Calculated properties

CSe2 (space group P63/mmc) | r²SCAN (remark: doubtful: it includes the strain energy of another functional's geometry) | energy relative to the Cmce structure: 1067 meV/atom
Cu3Ag3Co2 (space group No. 38) | HSE03 | density of states within about 0.2 eV of the Fermi level: 0.215 states/eV per atom | spin polarisation near the Fermi level: 1.52 % | largest spin moment on one atom: 2.229 μB
Zn2CuSr2Sb3 (space group No. 194), at 1 GPa | GGA-PBEsol | calculated band gap: 0.00 eV
ZnBeCu4Ge2Se6Te2 (space group No. 6), -1.6% biaxial strain in the (001) plane | r²SCAN | volume: 21.9 Å³ per atom
Ni2Co3Y (space group No. 191), spins parallel | SOGGA | net magnetic moment: 0.77 μB per atom
InV2C (space group No. 194) | AM05 | density of states within about 0.2 eV of the Fermi level: 0.621 states/eV per atom
Pd2Ca2TeSeO12 (space group No. 5) | LDA | calculated band gap: 1.78 eV
Ta7Co (space group I4/mmm) | HSE12 | density of states within about 0.2 eV of the Fermi level: 0.591 states/eV per atom | spin polarisation near the Fermi level: -10.20 % | largest spin moment on one atom: 1.900 μB
TlBr2I (space group No. 194) | HSE | lattice constant a: 5.348 Å | lattice constant c: 16.57 Å | density: 3.975 g/cm³ | mean distance to the nearest neighbour: 2.876 Å
KBaHgSb (space group P-43m) | LDA (remark: doubtful: it includes the strain energy of another functional's geometry) | formation energy: -0.65 eV per atom
SnCuHf (space group No. 186) | r²SCAN | formation energy: -0.29 eV per atom
HgCuAgGeSe4 (space group No. 40), +2.4% uniaxial strain along [100], other dimensions held | HSE | calculated band gap: 0.00 eV